Calculated properties

gas-phase reaction Ge(NMe2)4 + NH3 → Ge(NH2)(NMe2)3 + HNMe2 | ωB97M(2)//PBE0-D3(BJ) (remark: not checked against measurements; the barrier from the reactants' complex may be much higher) | one-step enthalpic barrier at 298 K, measured from the isolated reactants: 125.8 kJ mol⁻¹
Si, Bi–C defect pair (Bi_{Si}–C_{Si}), charge -1, atom: Si with 3 Si at 2.31 to 2.34 Å and 1 Bi at 2.65 Å, 2.7 Å from the defect | HSE06 ΔSCF on r²SCAN geometries (remark: such values missed their lab check; one k-point can split like atoms by about 0.3 eV; the frozen core may make Si's shifts 10 to 20% too large) | EB(Si 2p) − EB(Si 2p, perfect crystal): -0.52 eV
AlOs in Pm-3m, bound Cl–vacancy pair, with the vacancy on the Al site,, 4 Al and 3 Os neighbouring Cl, after migration of one Os from its own sublattice to that of Al, energy to create the vacancy included, Cl supplied by Cl2 gas, Al removed to a pure Al reservoir | PBEsol on rescaled r²SCAN geometries (remark: not checked against measurements) | heat of solution without zero-point correction: 4.23 eV | ZPE-corrected solution energy (ZPE from r2SCAN): 4.24 eV
gaseous WCl4(OH)⁻, triplet, anion of: tetrachloro(hydroxo)tungsten | ωB97X-D3(BJ) | length of the shortest bond between central W and ligand Cl: 2.302 angstrom | maximum centre-to-ligand W–Cl distance: 2.429 angstrom | W-O internuclear distance: 1.888 angstrom | narrowest Cl–W–Cl angle: 91 ° | widest Cl–W–Cl angle: 176 ° | smallest Cl–W–O valence angle: 85 °